Calculated properties

We ran r2SCAN+rVV10 on the reaction Sb(CH3)3(g) → Sb(CH3)2* + CH3* (dissociative adsorption; Sb(CH3)2 goes to the As atom and CH3 to the In atom) at two bonded surface atoms (bare In and bare As) on clean InAs (110) (1.57 nm² cell) and found that its R(Sb-As) in the transition-state geometry, new bond is 3.04 angstrom, its R(C-In) in the transition-state geometry, new bond is 2.31 angstrom, its TS bond length of the Sb–C bond that is cleaved is 2.93 angstrom and its lower bound on ν_imag at the transition state is 184 1/cm.